Simulation summary

| crystal | space group | system | theory | remark | result |
|---|---|---|---|---|---|
| NbW4Mo5 | P4/mmm | +1% uniaxial strain along [001] | SCAN+rVV10 | doubtful | density of states within about 0.2 eV of the Fermi level 0.574 states/eV per atom |
| CrCl6 | P-31m | - | r2SCAN+SOC | - | density of states within about 0.2 eV of the Fermi level 0.856 states/eV per atom; largest spin moment on one atom 2.274 μB; largest orbital moment on one atom, in size 0.019 μB |
| BaCdZnBi2 | Cmc2_1 | - | mTASK | - | density of states within about 0.2 eV of the Fermi level 0.140 states/eV per atom |
| HgSe2 | Fm-3m | - | rSCAN | - | density of states within about 0.2 eV of the Fermi level 0.819 states/eV per atom; mean Fermi velocity 6.329 10⁵ m/s |